Computed values

Calculations on the reaction [C3H4F3S]* + MoCl5 → Cl* + [C3H4F3S]MoCl4 at a full inhibitor layer of CF3C2H4SH (bound by CF3C2H4SH → C3H4SF3* + ½ H2; 5.6 per nm²), less one molecule per cell, on clean TiN(100) surface (1.78 nm² periodic slab, gas held at 10 Pa) with transition-state theory on r²SCAN+rVV10 (remark: not checked against measurements; from a constrained structure, not a true saddle; the top may be a constrained point on the way into the layer; with estimated vibrations) yield a log10 of the reactive uptake coefficient at 400 °C of -10.3.

With transition-state theory on r²SCAN+rVV10, we obtain for the reaction [C2H3O2]* + Ru(cymene)(chd) → [C2H3O2]Ru(cymene)* + chd (Ru(cymene)(chd) = (1,3-cyclohexadiene)(p-cymene)ruthenium) at a full inhibitor layer of acetic acid (bound by AcOH → C2H3O2* + ½ H2; 7.6 per nm²) on clean Ru(0001) (1.57 nm² periodic slab, gas held at 10 Pa) (remark: not checked against measurements; from a constrained structure, not a true saddle; the constraint may raise the top; with estimated vibrations) a log10 of the reactive uptake coefficient at 250 °C of -31.0.

With transition-state theory on r²SCAN+rVV10, we obtain for the reaction C6H4N3* + H2O → benzotriazole + OH* at a full inhibitor layer of benzotriazole (bound by benzotriazole + OH* → C6H4N3* + H2O; 4.2 per nm²) on amorphous HfO$_2$ with 6.7 OH/nm² (1.19 nm² periodic slab, gas held at 10 Pa) (remark: this method missed its lab check on layers' densities and losses; one patch of a glass that a learned potential made) a log10 of the reactive uptake coefficient at 250 °C of -0.5.